Q: What does r2SCAN give for Ge4 Mg1 S1 Se4 (space group R3m, No. 160)?
A: The V/N is 22.7 Å^3/atom.

Q: What does r2SCAN give for F2 Fe1 O2 Sr2 (space group I4/mmm, No. 139) (-1.2% axial strain in the [110] direction)?
A: The V/N is 14.6 Å^3/atom.

Q: What does MACE-MPA-0 (machine-learned potential) give for Ag3 Au1 Ca2 Mg2 Zn2 (space group C2, No. 5)?
A: The V/N is 21.9 Å^3/atom.

Task: estimate the PET-MAD-S 1.6 (machine-learned potential) result for ScZrSi2Bi2 (space group P4mm).
Answer: V/N 21.9 Å^3/atom

Task: estimate the HSE06 result for Hf2 W1 (space group I4/mmm, No. 139).
Answer: V/N 20.4 Å^3/atom

Q: What does SCAN give for Fe1 N1 Sc3 (space group Pm-3m, No. 221)?
A: The V/N is 16.7 Å^3/atom.

Task: estimate the WC result for beryllium selenide (space group P4₂/mnm, No. 136).
Answer: V/N 17.8 Å^3/atom

Task: estimate the PET-OMAD-S (machine-learned potential) result for Ba1 Pd1 Si2 Sn1 (space group I4mm, No. 107).
Answer: V/N 21.8 Å^3/atom

Task: estimate the HSEsol result for Bi1 In2 Sb1 (space group I-42d, No. 122).
Answer: V/N 35.5 Å^3/atom

Q: What does PET-OMat-S+D3(BJ) (machine-learned potential) give for Ba2 H7 Tc1 (space group Cm, No. 8)?
A: The V/N is 13.9 Å^3/atom.

Task: estimate the PBEsol result for Ag1 Al1 Hf1 Pd1 (space group F-43m, No. 216) (P = 10 GPa).
Answer: V/N 15.7 Å^3/atom

Task: estimate the r²SCAN+SOC result for BaLaS2F (space group P4/nmm).
Answer: V/N 26.2 Å^3/atom

Task: estimate the optB88-vdW result for lithium aluminum diselenide (space group I-42d, No. 122).
Answer: V/N 23.4 Å^3/atom

Task: estimate the r2SCAN result for Ca1 S2 Se2 Zn3 (space group Amm2, No. 38).
Answer: V/N 22.7 Å^3/atom

Task: estimate the PET-MAD-S 1.6 (machine-learned potential) result for B1 In1 N2 (space group P-4m2, No. 115) ((110) in-plane biaxial strain of +1.5%).
Answer: V/N 10.1 Å^3/atom

Q: What does HSE06 give for Ag2 Mg1 Se4 Si1 (space group I-42m, No. 121)?
A: The V/N is 25.4 Å^3/atom.